Simulation summary

- gallium arsenide (GaAs), tin on the arsenic site (Sn<sub>As</sub>), defect charge 0, electron spin 1/2, point symmetry ~C1: HSE06 (remark: probably depends on the cell's size; sensitive to the k-mesh) net spin on all the As atoms 0.51 electrons, net spin on all the Ga atoms 0.28 electrons, net spin on all the Sn atoms 0.21 electrons